Simulation summary

alpha-quartz SiO$_2$, boron–magnesium complex (B$_{Si}$–Mg$_{Si}$), charge 0, C1 symmetry, local vibrational mode: the 4th highest of 4, in a phonon gap; r2SCAN meta-GGA (remark: may lie within the host's longitudinal optical band); share of the mode's kinetic energy (on an O 1.38 Å from the defect's B) 0.03
gaseous NHEt, name: ethylaminyl radical; ωB97M-V//ωB97X-D3(BJ) (remark: not checked against measurements); adiabatic ionization energy (the cation is rearranged) 5.29 eV; vertical electron affinity 0.37 eV; anion vertical detachment energy 0.57 eV
tetragonal (P42/nmc) Hf0.5Zr0.5O2 with Sn on 12.5% of the cation sites, stress-free, one quasi-random Hf14Zr14Sn4O64 cell; r2SCAN+rVV10 (remark: not checked against measurements); Hill bulk modulus 176 GPa; Hill shear modulus 58 GPa
2H-MoS2 (space group P63/mmc), Mn on Mo's site; DD-RSH-CAM (remark: this method missed its lab check); highest stable charge 1 e; lowest stable charge -2 e
formation of MoO$_2$(NH$_3$)* and Cl* from MoO$_2$(NH$_3$)Cl* on the Mo/N-terminated β-Mo$_2$N(001) slab; RPBE//rev-vdW-DF2 (remark: this method puts whole depositions too far uphill); reaction energy (each species adsorbed separately) -0.27 eV
the reaction AlHF* → AlH* + F* on Mo(110); harmonic transition-state theory on optB88-vdW//rev-vdW-DF2 (remark: the same calculation in rev-vdW-DF2 missed its lab check on barriers); log10 of the forward rate constant in s⁻¹ (200 °C) 1.6; log10 of the forward rate constant in s⁻¹ (300 °C) 3.5; log10 of the forward rate constant in s⁻¹ (400 °C) 4.9; log10 of the backward rate constant in s⁻¹ (300 °C, per site at unit coverages) 9.8
amorphous Si3N4 with 4.3 NH2 and 4.3 NH per nm², Mo(CO)6 adsorbed on a full inhibitor layer of butanal (bound by butanal → C4H8O*; 0.9 per nm²), 1.16 nm² cell; r2SCAN+rVV10 (remark: one patch of a glass that a learned potential made; the slab has a lower form); shortest distance from the molecule's O to the surface's H 2.31 Å; height of the precursor's Mo above the undisturbed layer's top heavy atom -1.5 Å; net Bader charge of the adsorbed molecule -0.03 e
gas-phase dissociative electron attachment e⁻ + SiH3(dmae) → SiH3 + dmae⁻, dmae: 2-dimethylaminoethoxo; r2SCAN-D4//ωB97X-D3(BJ) (remark: not checked against measurements); thermochemical threshold energy at 0 K 2.68 eV
gas-phase electron-impact dissociative ionization Ti(SiH$_3$)$_4$ + e⁻ → Ti(SiH$_3$)$_3$⁺ (rearranged) + SiH$_3$ + 2e⁻; PBE0-D3(BJ)//ωB97X-D3(BJ) (remark: not checked against measurements); thermochemical threshold energy at 0 K 7.11 eV
RuAl (space group Pm$\bar{3}$m, No. 221), (301)-oriented surface, unreconstructed, vicinal to Al-ended (100), lowest-energy edge termination in PBEsol at midway chemical potentials, whose least coordinated atom is Al with 6 neighbours, with 0.5 more Al atoms per period than the crystal and its terraces would have; DFT (PBEsol) (remark: not checked against measurements); work function 3.81 eV
rutile SnO2 (space group P42/mnm), interstitial H, charge +1, Cs symmetry, local vibrational mode: the highest of 3, mainly a stretch of O-H; r2SCAN meta-GGA (remark: rough, as the stretch pulls hard on its neighbours); harmonic wavenumber 3359 cm-1; harmonic wavenumber (D in place of the defect's H) 2446 cm-1; harmonic wavenumber (¹⁸O in place of ¹⁶O at an O 0.99 Å from the defect's H) 3348 cm-1
gaseous In(CF3)⁻, doublet, anion of: (trifluoromethyl)indium; ωB97X-D3(BJ); zero-point energy 0.313 eV; lowest harmonic wavenumber 113 cm-1; highest harmonic wavenumber 1107 cm-1
non-crystalline InGaZnO$_4$, O atom (bonded to 2 In and 2 Zn; 3.61 Å from the defect) at interstitial H (charge -1; as a hydroxyl; nearest metals In at 2.6 Å, Zn at 2.6 Å, Ga at 2.7 Å, Ga at 2.8 Å and In at 3.0 Å); LAK on r2SCAN geometries (remark: such values missed their lab check; a learned potential made the glass; metals trap two of the electrons, and in HSE06 such forms are almost never as stable as charge +1; includes a lasting rearrangement of the glass); quadrupole coupling C_Q of ¹⁷O 1.56 MHz
NEt3 adsorbed on diamond(100)-(2×1), with one H on each dimer atom, coverage 0.99 per nm², intact; RPBE-D3//r2SCAN+rVV10 (remark: not checked against measurements); adsorption energy (negative if bound) -0.45 eV
Si$_2$H$_6$ on clean Cu(111), coverage 1.14 per nm², reacted: split into 2 × SiH3 (on Cu), 1 Si-Si bond opened; r2SCAN+rVV10 (remark: this method missed its lab check; other products may be lower); reactive adsorption energy from the gas (negative if exothermic) -1.69 eV
NiAl (space group Pm$\bar{3}$m, No. 221), freestanding 3.06-nm-thick (111)-oriented thin film, 37 atomic layers, both faces Al-terminated, 300 K, current along [1-21]; RPBE on rescaled r2SCAN geometries (remark: not checked against measurements); ballistic conductance per width 28.8 G₀/nm; ballistic conductance per cross-sectional area 0.716 ×10¹⁵ S/m²; ratio to the bulk's ballistic conductance per area 0.706; ratio to the bulk's conductivity (at the same constant relaxation time) 0.599